Calculated properties

We ran CCSD(T) with measured sublimation enthalpies and rev-vdW-DF2's formation energy of the solid on the reaction Ni(CH2CHCH2)2(g) + Si2H6(g) → NiSi2(s) + 3 C2H2(g) + 5 H2(g) and found that its ΔH(298 K) of reaction is 3.59 eV. When a Si atom (bonded to 1 H at 1.47 Å and 3 O at 1.61 to 1.66 Å; bonded to the added H; 1.6 Å into the amorphous SiO2 from the interface) at an O vacancy with added 2 H (charge +2; 1.0 Å into the amorphous SiO2 from the interface) in a stack of bilayer of a-SiO2 on top of a-InGaZnO4 is calculated with HSE06 ΔSCF (remark: atoms' shifts narrowly missed their lab check; one small model of the interface; includes a wider rearrangement of the stack; the frozen core made Si's shifts 12% too large in test molecules), the Si 2p CLS vs. mean BE inside defect-free a-SiO2 is -0.37 eV. We ran r2SCAN with semicore states on a Ga atom (bonded to 4 O at 1.81 to 1.90 Å) (the higher in coupling of 2 such) in amorphous-phase InGaZnO4 (defect-free, quenched sample 5) (remark: such values missed their lab check; a learned potential made the glass) and found that its gallium-71 quadrupolar coupling C_Q is 19.0 MHz. We ran HSE06 on aluminum adatom on free-standing single-layer phosphorene (remark: such sites, shapes and spins missed their lab check) and found that its net Bader charge of Al in the 0 charge state is 1.99 e, its spin magnetic moment per supercell, charge state -1 is 0.0 Bohr magnetons, its shortest Al–P interatomic distance at charge -1 is 2.32 Å and its net Bader charge of Al in the -1 charge state is 2.03 e. When a freestanding (010)-oriented ZrO2 thin film 6 cation layers thick, cut from the ferroelectric orthorhombic Pca2_1 phase (polar axis c, in-plane lattice relaxed, with areas as cut, bare) is calculated with PBEsol on r2SCAN+rVV10 geometries (remark: not checked against measurements), the E_surf (mean of both faces) is 1.70 J/m2, the energy difference E − Em (m: bulk monoclinic P21/c phase) is 524.9 meV per cation, the E(parent bulk) − E(monoclinic P21/c bulk) is 52.3 meV per cation and the magnitude of the vacuum-level step across the film is 0.00 eV. We ran ωB97M-V/SMD//B3LYP-D4 on the aqueous cleavage of the Si-N bond of Si(OPO(OH)2)(OH)2-NHSiH3 (a cluster model of nitride in phosphoric acid) by HF with H3O⁺ (3 further explicit waters, etchant at 1 mol/L, its parts already together, associative path) (remark: this method missed its lab check) and found that its Gibbs free energy of association of the separated reactants into the reactant complex at 25 °C is 1.3 kJ mol⁻¹, its activation free energy ΔG‡ from the isolated reactants to TS1 at 25 °C (H transfer with formation of the Si-F bond) is 3.0 kJ mol⁻¹, its free energy of the adduct intermediate relative to the isolated reactants at 25 °C is -44.8 kJ mol⁻¹, its Gibbs energy at 25 °C of the second transition state, where the silicon–nitrogen bond breaks, referenced to infinitely separated reactants is -29.0 kJ mol⁻¹ and its Gibbs free energy of the product complex relative to the separated reactants at 25 °C is -88.6 kJ mol⁻¹. We ran ωB97M(2) with measured sublimation enthalpies on the reaction MoF6(g) + 3 H2O(g) → Mo(s) + 3/2 O2(g) + 6 HF(g) (remark: the same calculation in ωB97M-V missed its lab check) and found that its ΔH(298 K) of reaction is 7.16 eV. We ran HSE06 on r2SCAN geometries on interstitial Ba in a-SiN:H with 20 at.% H (Fermi level at mid-gap) (remark: not checked against measurements; the glass is a bond-switching model; no lower charge was tried) and found that its q of the most stable charge state is 0.00 e. We ran PBEsol ΔSCF on r2SCAN+rVV10 geometries on a surface Si atom (bonded to 4 Ni, and to S of the adsorbate; level with the adsorbate-free surface's top heavy atom) beside reacted EtSH (split into C2H5S (on Si) and H (on Si)) on pristine (010) facet of Pnma NiSi (smallest lattice constant b) (coverage 0.89 per nm²) (remark: its lab check passed, but had no case like this; the thin slab distorts; the surface is metastable, as it has a lower form; other products may be lower) and found that its BE(Si 2p3/2) relative to the Fermi edge with single-line experimental calibration is 99.65 eV and its silicon 2p3/2 core-electron binding energy shift (ΔCEBE) from the same level in the substrate is -0.11 eV. We ran ωB97M-V//ωB97X-D3(BJ) on the gas-phase reaction e + Ga(NH3) → Ga⁺ + NH3 + 2e (remark: not checked against measurements) and found that its 0 K thermochemical threshold energy is 6.23 eV. When splitting of adsorbed cyclo[CH(SiH2)CHCHCHCH] into adsorbed Cp and adsorbed SiH2 on the Si-terminated (110) facet of Mo3Si is calculated with r2SCAN+rVV10//rev-vdW-DF2 (remark: not checked against measurements), the reaction energy with each species adsorbed separately is -0.08 eV. When a phosphorus-for-oxygen substitution in beta-gallium oxide (C2/m, monoclinic) (in its lowest form at each charge) is calculated with DD-r2SCAN (remark: not checked against measurements), the P_min (q = +1, EF at VBM), lowest principal value of the elastic dipole tensor Pij (P > 0 for expansion) is 8.8 eV, the second-largest principal value of the elastic dipole tensor Pij at q = +1 with the Fermi level at the valence band edge (positive sign for expansion) is 22.8 eV and the largest elastic dipole eigenvalue at charge +1, Fermi energy at the valence-band maximum (positive if the lattice expands) is 23.3 eV. When the initial uptake of tricarbonyl(1,3-cyclohexadiene)ruthenium after the inhibitor 3-hexyne (100 Pa; a layer with a one-molecule gap in each cell wherever it stays) on clean ruthenium (0001) versus OH-terminated amorphous SiO2 (4.1 OH/nm²) (precursor at 10 Pa) is calculated with transition-state theory on r2SCAN+rVV10 (no better than guessing on published processes) (remark: this method missed its lab check on sticking probabilities; first steps on ideal surfaces, not a film's selectivity; one patch of a glass that a learned potential made; the limits are for a further step that takes 1 s or no time; the slab has a lower form; this approach missed its lab check on selectivity; uptake on Ru(0001) is rough; uptake on SiO2 may be too low), the lower bound on log10 of the ratio of uptake rates, Ru(0001) to SiO2, at 150 °C is -0.9, the lower bound on log10 of the ratio of uptake rates, Ru(0001) to SiO2, at 250 °C is -1.1, the lower bound on log10 of the ratio of uptake rates, Ru(0001) to SiO2, at 350 °C is -1.2, the upper limit of log10(R_Ru(0001)/R_SiO2) for uptake at 150 °C is 6.9, the upper limit of log10(R_Ru(0001)/R_SiO2) for uptake at 250 °C is 7.6 and the upper limit of log10(R_Ru(0001)/R_SiO2) for uptake at 350 °C is 5.8. When an unsupported 8-cation-layer slab model of the (110) surface of cubic fluorite CeO2 (Fm-3m) (at -2% biaxial strain, bare) is calculated with r2SCAN+rVV10 (remark: not checked against measurements), the mean bond distance from surface O to its 3 nearest-neighbor cations is 2.29 Å and the average net atomic charge (Bader) of surface oxygen with 3 cation neighbors is -1.16 e. We ran HSE06 on (La, Ta) co-doped monoclinic ZrO2 (P21/c) with 6.25% La and 6.25% Ta on the cation sites (stress-free, one quasi-random Zr28La2Ta2O64 cell) (remark: not checked against measurements) and found that its calculated electronic band gap (counting any defect levels) is 5.17 eV. We ran r²SCAN on an iridium-for-carbon substitution in 4H-silicon carbide (P6_3mc, hexagonal) (on the 2a site with 4 Si neighbours at a mean 1.89 Å) (remark: this charge state isn't settled) and found that its Q_Bader(Ir), q = +1 is -2.29 e and its Q_Bader(Ir), q = -1 is -2.26 e. We ran r2SCAN+rVV10 on a free-standing (001) film of 16 cation layers cut from rutile (P42/mnm) GeO2 (bare) (remark: not checked against measurements) and found that its effective coordination number (ECoN) of cation layer 1, counted from the surface (average of the two surfaces) is 4.0, its effective coordination number (ECoN) of cation layer 2, counted from the surface (average of the two surfaces) is 5.8, its effective coordination number (ECoN) of cation layer 3, counted from the surface (average of the two surfaces) is 5.9, its effective coordination number (ECoN) of cation layer 4, counted from the surface (average of the two surfaces) is 6.0, its effective coordination number (ECoN) of cation layer 5, counted from the surface (average of the two surfaces) is 6.0 and its effective coordination number (ECoN) of cation layer 6, counted from the surface (average of the two surfaces) is 6.0. When an N atom (bonded to 2 C and Zr, and to Si of the surface) of intact adsorbed ZrCp(NMe2)3 on a-Si3N4 with 4.3 NH2/nm² and 4.3 NH/nm² (coverage 0.86 per nm²) is calculated with r2SCAN ΔSCF on r2SCAN+rVV10 geometries (remark: its lab check passed, but had no case like this; one small patch, and a learned potential made the glass; the surface is metastable, as it has a lower form; partly dissociated, with a bond stretched by over 18%; a bond of the surface opens), the N 1s XPS binding energy referred to the vacuum level of the surface before adsorption and calibrated to a single measured peak is 403.45 eV, the nitrogen 1s core-electron binding energy shift (ΔCEBE) from the same level in the substrate is 2.43 eV, the initial-state term of ΔEB(N 1s) relative to the substrate line is 2.30 eV and the core-hole screening contribution to the N 1s BE shift relative to the substrate signal is 0.13 eV. We ran r²SCAN on a single interstitial Cu atom in a-Nb2O5 (charge +1, mean over cells' lowest sites) (remark: a learned potential made the glass) and found that its net Bader charge of Cu is 0.83 e and its total spin magnetic moment is 0 Bohr magnetons. When cleavage along a (10-10) plane doped with As at N sites in aluminum nitride (AlN) (P6_3mc, hexagonal) (wurtzite structure, 1.62 As per nm² or 1 per 4 primitive cells of the plane, neutral cell, cut between atomic planes 1.79 Å apart, with Al and N outermost on both sides) is calculated with r²SCAN, the normal traction Tn at rigid opening δ = 0.25 Å is 35.5 GPa, the normal traction Tn at rigid opening δ = 0.45 Å is 41.4 GPa, the normal traction Tn at rigid opening δ = 0.65 Å is 39.1 GPa, the normal traction Tn at rigid opening δ = 0.9 Å is 32.0 GPa, the normal traction Tn at rigid opening δ = 1.4 Å is 17.3 GPa and the normal traction Tn at rigid opening δ = 2.2 Å is 5.28 GPa. When the reaction HfCp2Me2 → Hf(C5H5)2Me* + Me* (HfCp2Me2 = bis(cyclopentadienyl)dimethylhafnium) on a-HfO2 with an OH site density of 6.7 sites/nm² (1.19 nm² cell) is calculated with ωB97M-V//r2SCAN+rVV10 (remark: r2SCAN+rVV10 missed its lab check on barriers; a lower path may exist; one patch of a glass that a learned potential made), the ETS − EIS, with the adsorbed state as initial state (IS) is 1.31 eV and the ETS − E(separated reactants) is 0.00 eV. We ran r²SCAN on erbium-doped Hf0.5Zr0.5O2, monoclinic P21/c polymorph, 6.25% cation-site substitution, 1.56% of O sites vacant as compensation (stress-free, one quasi-random Hf15Zr15Er2O63 cell) (remark: not checked against measurements) and found that its shortest cell edge in the pseudocubic setting is 5.166 Å, its middle pseudocubic lattice parameter is 5.208 Å and its longest pseudocubic lattice constant is 5.334 Å. When the reaction O-AlMe(OiPr)* → O-AlMe(OH)* + MeCH=CH2 (alkene elimination; following O-H* + AlMe2(OiPr) → O-AlMe(OiPr)* + CH4; the grafted Al is bonded to one O and one OH of the surface) on α-cristobalite SiO2(101) terminated by 4.9 non-geminal single silanol groups per nm² (1.63 nm² cell) is calculated with r2SCAN+rVV10, the distance between O and H at the transition state, the shorter of two bonds the reaction forms is 0.99 Å, the TS bond distance O-H, longer of the two bonds formed in the reaction is 1.37 Å, the TS bond length of the O–C bond that is cleaved is 2.14 Å, the TS bond length of the C–H bond that is cleaved is 1.27 Å, the TS bond length of the O–H bond that is cleaved is 1.68 Å and the lower bound on ν_imag at the transition state is 668 cm-1. We ran ωB97M-V/SMD//B3LYP-D4 on the aqueous reaction SiF3-CH3 + H2O (Si–C cleavage, low-k organosilicate cluster model) (2 further explicit waters, in pure water, associative path) (remark: this method missed its lab check) and found that its effective activation Gibbs energy at 25 °C (maximum rise above the lowest preceding minimum, reactants included) is 157.6 kJ mol⁻¹ and its log10 of the Eyring rate constant per bond (s⁻¹) in pure water at 25 °C is -14.8.